With DFT (r2SCAN), we obtain for densified glassy SiO2 with a single Ir interstitial (net charge +3, mean of per-cell minimum-energy sites) (remark: this method missed its lab check; the glass is a bond-switching model) a nearest-neighbour distance from Ir of 2.02 Å.
Calculations on an excess Ir atom in non-crystalline AlN (net charge +3, mean of per-cell minimum-energy sites) with DFT (r2SCAN) (remark: this method missed its lab check; a learned potential made the glass; charge or spin leaves the guest in some cells) yield a nearest-neighbour distance from Ir of 1.95 Å.